First-principles data

FeCa6N5 (P6_3/mcm, hexagonal), F_i[0], 24 atoms per supercell
functional: PBEsol+DMFT
largest lasting moment of a d shell in the paramagnet: 2.681 μB
largest instantaneous moment of a d shell: 2.934 μB

Al3AgTi2 (R-3m, rhombohedral), Va_Al[0], 24 atoms per supercell
functional: PBEsol+DMFT
largest lasting moment of a d shell in the paramagnet: 0.537 μB
largest instantaneous moment of a d shell: 1.729 μB

GaMnGe (I4/mmm, tetragonal), Va_Ge[0], 30 atoms per supercell
functional: PBEsol+DMFT
largest lasting moment of a d shell in the paramagnet: 2.704 μB
largest instantaneous moment of a d shell: 3.084 μB

α-NiMoO4 (C2/m)
functional: PBEsol+DMFT
largest lasting moment of a d shell in the paramagnet: 1.832 μB
largest instantaneous moment of a d shell: 1.886 μB

Fe3Mn2 (P4/mmm, tetragonal), Cr_Mn (site 1 of 2), 12.5% Cr substitution
functional: PBEsol+DMFT
largest lasting moment of a d shell in the paramagnet: 2.998 μB
largest instantaneous moment of a d shell: 3.342 μB

Mn5CuS8 (I-4m2, tetragonal), Al_Mn (4-fold site), site fraction 1/10
functional: PBEsol+DMFT
largest lasting moment of a d shell in the paramagnet: 3.886 μB
largest instantaneous moment of a d shell: 4.012 μB

CoIrGe4(101) surface (P4/mmm, tetragonal), 6.6 Å thick film
functional: PBEsol+DMFT
largest lasting moment of a d shell in the paramagnet: 0.155 μB
largest instantaneous moment of a d shell: 1.371 μB
mass enhancement of the quasiparticles: 1.130

CrMn5Fe2 (I4/mmm)
functional: PBEsol+DMFT
largest lasting moment of a d shell in the paramagnet: 2.559 μB
largest instantaneous moment of a d shell: 3.067 μB

Ga2CoZr6 (P-62m, hexagonal)
functional: PBEsol+DMFT
largest lasting moment of a d shell in the paramagnet: 0.079 μB
largest instantaneous moment of a d shell: 1.444 μB

MoTi4C4 (I4/m, tetragonal)
functional: PBEsol+DMFT
largest lasting moment of a d shell in the paramagnet: 0.154 μB
largest instantaneous moment of a d shell: 1.746 μB
mass enhancement of the quasiparticles: 1.106

Pt3VTe8 (P-3m1, trigonal), Hf_Pt (site 2 of 2), site fraction 1/9
functional: PBEsol+DMFT
largest lasting moment of a d shell in the paramagnet: 2.394 μB
largest instantaneous moment of a d shell: 2.758 μB

Mn2Ge(001) surface (I4/mmm, tetragonal), 6.1 Å thick film
functional: PBEsol+DMFT
largest lasting moment of a d shell in the paramagnet: 2.609 μB
largest instantaneous moment of a d shell: 3.005 μB

NiAlTe2Br2 (P-1, triclinic)
functional: PBEsol+DMFT
largest lasting moment of a d shell in the paramagnet: 0.222 μB
largest instantaneous moment of a d shell: 0.979 μB
mass enhancement of the quasiparticles: 1.521

MnNi6Sb (P-6m2)
functional: PBEsol+DMFT
remark: not the ground state
largest lasting moment of a d shell in the paramagnet: 3.643 μB
largest instantaneous moment of a d shell: 3.781 μB

rhombohedral NiLaO3
functional: PBEsol+DMFT
largest lasting moment of a d shell in the paramagnet: 0.548 μB
largest instantaneous moment of a d shell: 1.343 μB

AlFe (Pm-3m, cubic)
functional: PBEsol+DMFT
largest lasting moment of a d shell in the paramagnet: 0.572 μB
largest instantaneous moment of a d shell: 1.725 μB

ZnCo2Y2 (P4/mbm, tetragonal), Ga_Zn, site fraction 1/6
functional: PBEsol+DMFT
largest lasting moment of a d shell in the paramagnet: 0.344 μB
largest instantaneous moment of a d shell: 1.456 μB

skutterudite RhP3, Ru_Rh, site fraction 1/8
functional: PBEsol+DMFT
largest lasting moment of a d shell in the paramagnet: 0.043 μB
largest instantaneous moment of a d shell: 1.359 μB

NbInO4(010) surface (P2/c, monoclinic), 5.8 Å thick film
functional: PBEsol+DMFT
largest lasting moment of a d shell in the paramagnet: 0.000 μB
largest instantaneous moment of a d shell: 1.366 μB

Co3Cu (Pmmn)
functional: PBEsol+DMFT
largest lasting moment of a d shell in the paramagnet: 1.037 μB
largest instantaneous moment of a d shell: 1.667 μB
mass enhancement of the quasiparticles: 2.875

CrHf2N3(001) surface (Immm, orthorhombic), 4.6 Å thick film
functional: PBEsol+DMFT
largest lasting moment of a d shell in the paramagnet: 2.854 μB
largest instantaneous moment of a d shell: 3.143 μB

CoAuF6 (P-1, triclinic), two-dimensional (2D) nanosheet, layer count 2
functional: PBEsol+DMFT
largest lasting moment of a d shell in the paramagnet: 3.768 μB
largest instantaneous moment of a d shell: 3.797 μB

In2AlCo3Ir3Hf3 (Imm2, orthorhombic)
functional: PBEsol+DMFT
largest lasting moment of a d shell in the paramagnet: 0.793 μB
largest instantaneous moment of a d shell: 1.543 μB
mass enhancement of the quasiparticles: 2.445

CrTa3Se8 (P-6m2, hexagonal)
functional: PBEsol+DMFT
remark: not the ground state
largest lasting moment of a d shell in the paramagnet: 2.393 μB
largest instantaneous moment of a d shell: 2.913 μB

RuCo3Zr3Mg (Cm, monoclinic)
functional: PBEsol+DMFT
largest lasting moment of a d shell in the paramagnet: 0.484 μB
largest instantaneous moment of a d shell: 1.493 μB
mass enhancement of the quasiparticles: 1.646

Ni7Co (P-6m2, hexagonal)
functional: PBEsol+DMFT
largest lasting moment of a d shell in the paramagnet: 1.264 μB
largest instantaneous moment of a d shell: 1.753 μB

Mn2Mg25Se27 (Imm2, orthorhombic), two dopants in close proximity
functional: PBEsol+DMFT
largest lasting moment of a d shell in the paramagnet: 4.835 μB
largest instantaneous moment of a d shell: 4.852 μB

Al3Fe5 (Im-3m, cubic)
functional: PBEsol+DMFT
largest lasting moment of a d shell in the paramagnet: 2.326 μB
largest instantaneous moment of a d shell: 2.617 μB

Zn3MoN4 (Pmn21)
functional: PBEsol+DMFT
largest lasting moment of a d shell in the paramagnet: 0.000 μB
largest instantaneous moment of a d shell: 1.652 μB

VFeIrRh (I-4m2), neutral Ir vacancy, 32-atom cell
functional: PBEsol+DMFT
largest lasting moment of a d shell in the paramagnet: 1.790 μB
largest instantaneous moment of a d shell: 2.376 μB

Zn6Cu2Mn(001) surface (C2/m, monoclinic), 11.3 Å thick film
functional: PBEsol+DMFT
remark: not the ground state
largest lasting moment of a d shell in the paramagnet: 3.002 μB
largest instantaneous moment of a d shell: 3.217 μB

Ir7Fe (I4/mmm, tetragonal), Pt_Fe, site fraction 1/4
functional: PBEsol+DMFT
largest lasting moment of a d shell in the paramagnet: 1.443 μB
largest instantaneous moment of a d shell: 2.274 μB